* Nb: DFT-PBEsol electronic density of states near the Fermi level (within about 0.2 eV) 1.475 states/eV per atom, mean carrier speed at the Fermi energy 5.752 10⁵ m/s, melting temperature T_m 2639 K [experiment: melting point 2468 °C (cubic)]
* CoCuAl (F-43m), +1% biaxial strain in the (111) plane: DFT-PBEsol electronic density of states near the Fermi level (within about 0.2 eV) 1.040 states/eV per atom, mean carrier speed at the Fermi energy 2.554 10⁵ m/s, electron spin polarization in an energy window around E_F -41.27 %, largest on-site spin moment 0.665 Bohr magnetons
* Sn2GeGa5 (P3m1, trigonal): BLYP electronic density of states near the Fermi level (within about 0.2 eV) 0.446 states/eV per atom
* PtPdIn2 (C2/m, monoclinic): DFT-PBE electronic density of states near the Fermi level (within about 0.2 eV) 0.370 states/eV per atom, mean carrier speed at the Fermi energy 7.961 10⁵ m/s
* TaVC2 (P4/mmm, tetragonal): SCAN electronic density of states near the Fermi level (within about 0.2 eV) 0.475 states/eV per atom, mean carrier speed at the Fermi energy 5.511 10⁵ m/s
* MnFe7 (Cmmm, orthorhombic): WC electronic density of states near the Fermi level (within about 0.2 eV) 0.960 states/eV per atom, electron spin polarization in an energy window around E_F 46.56 %, largest on-site spin moment 2.201 Bohr magnetons
* Re3B (Cmcm): DFT-PBE electronic density of states near the Fermi level (within about 0.2 eV) 0.556 states/eV per atom
* Fe6Ga2C (P4/mmm, tetragonal): DFT-PBEsol electronic density of states near the Fermi level (within about 0.2 eV) 0.734 states/eV per atom, electron spin polarization in an energy window around E_F -64.35 %, largest on-site spin moment 2.221 Bohr magnetons
* Ag2CdIn (Pmm2): DFT (LDA) electronic density of states near the Fermi level (within about 0.2 eV) 0.273 states/eV per atom, mean carrier speed at the Fermi energy 11.31 10⁵ m/s
* TiMoCo4 (F-43m, cubic), +1.5% uniaxial strain along [111]: DFT-PBEsol electronic density of states near the Fermi level (within about 0.2 eV) 1.758 states/eV per atom, ΔE vs. the undeformed cell 2.795 meV atom⁻¹, uniaxial stress (tension positive) 5.433 GPa
* W3Cr3Ga2 (Pmm2, orthorhombic), on the lattice of V3Cr3Ga2: DFT (r2SCAN) electronic density of states near the Fermi level (within about 0.2 eV) 0.532 states/eV per atom
* WS3 (Pm-3m, cubic), at 4 GPa: SCAN electronic density of states near the Fermi level (within about 0.2 eV) 0.566 states/eV per atom, mean carrier speed at the Fermi energy 5.844 10⁵ m/s
* RuSi2 (Fm-3m, cubic): DFT-PBEsol electronic density of states near the Fermi level (within about 0.2 eV) 0.740 states/eV per atom
* HfCoGe2Si2 (R3m, rhombohedral): DFT (r2SCAN) electronic density of states near the Fermi level (within about 0.2 eV) 0.252 states/eV per atom
* Ta2NbWRu4 (P4mm, tetragonal), at 2 GPa: DFT (r2SCAN) electronic density of states near the Fermi level (within about 0.2 eV) 0.849 states/eV per atom
* dhcp Al (P63/mmc), +2% biaxial strain in the (0001) plane: revPBE electronic density of states near the Fermi level (within about 0.2 eV) 0.423 states/eV per atom, mean carrier speed at the Fermi energy 12.80 10⁵ m/s, ΔE vs. the undeformed cell 6.670 meV atom⁻¹, direction-averaged in-plane stress σ_ip (positive for tension) 2.819 GPa
* Hf2CoPt2Si4 (Imm2, orthorhombic), on the lattice of Hf2CoNi2Si4: DFT-PBEsol electronic density of states near the Fermi level (within about 0.2 eV) 0.514 states/eV per atom
* LaCBr, sheet, on the lattice of YCBr: DFT-PBE electronic density of states near the Fermi level (within about 0.2 eV) 0.277 states/eV per atom
* Pd3TeSe5 (P3m1): optB86b-vdW electronic density of states near the Fermi level (within about 0.2 eV) 0.433 states/eV per atom
* NiW2 (Fm-3m, cubic), on the lattice of NiCu2: WC electronic density of states near the Fermi level (within about 0.2 eV) 1.001 states/eV per atom, mean carrier speed at the Fermi energy 4.582 10⁵ m/s, largest on-site spin moment 0.000 Bohr magnetons
* NbMoN2 (P-3m1, trigonal), +3% biaxial strain in the (11-20) plane: rSCAN electronic density of states near the Fermi level (within about 0.2 eV) 0.414 states/eV per atom
* ZrTi3Si4 (Pmmm, orthorhombic), +2% uniaxial strain along [100]: WC electronic density of states near the Fermi level (within about 0.2 eV) 0.566 states/eV per atom
* MgSnGe2Sb4 (Cm), -3% uniaxial strain along [010]: DFT-PBE electronic density of states near the Fermi level (within about 0.2 eV) 0.383 states/eV per atom, uniaxial stress (tension positive) -3.202 GPa
* TaWS4 (P-6m2): DFT-PBE electronic density of states near the Fermi level (within about 0.2 eV) 0.382 states/eV per atom